With DFT (PBEsol), we obtain for Ba2PbTiO6 (space group Fm-3m) a GH of 86.27 GPa, a modulus of elasticity (Hill average) of 216.4 GPa, an elastic constant C11 of 265.3 GPa, an elastic constant C12 of 87.48 GPa, an elastic constant C44 of 84.55 GPa and a Poisson's ratio (Hill) of 0.254.